Calculated properties

Calculations on orthorhombic CsRb$_3$P$_2$Br$_{10}$ [#25] with r²SCAN+D4 (remark: doubtful) yield an electron effective mass m* of 0.64 m_0. With r²SCAN+rVV10, we obtain for trigonal dibismuth triselenide [#159] an electron effective mass m* of 0.25 m_0. Measurements on Bi2Se3 (trigonal, R-3m) find an electron mass of 0.15 m_e (density-of-states).